compound	symmetry	case	theory	remark	result
low quartz (SiO₂)	-	S_{O}-Kᵢ complex	DFT-r2SCAN	the host may rearrange around S_O–K_i(0); the host may rearrange around S_O–K_i(-1)	metastable transition level above valence band (0/-1) 4.68 eV
HfZrO₄	Pc, monoclinic	Si_{Hf}-W_{Hf} complex, ordered alloy	DFT-r2SCAN	-	metastable transition level above valence band (-1/-2) 4.18 eV; metastable transition level above valence band (-4/-5) 4.56 eV
hexagonal La2O3	P-3m1	Al on La's site next to N on O's site	DFT-HSE06	-	metastable transition level above valence band (+1/0) 2.41 eV; metastable transition level below conduction band (+1/0) 2.89 eV; metastable transition level above valence band (0/-1) 2.17 eV; metastable transition level below conduction band (0/-1) 3.13 eV
β-Ga₂O₃	C2/m, monoclinic	C_{O}-Li_{Ga} complex	DFT-r2SCAN	-	metastable transition level above valence band (+3/+2) 1.35 eV; metastable transition level above valence band (+2/+1) 2.68 eV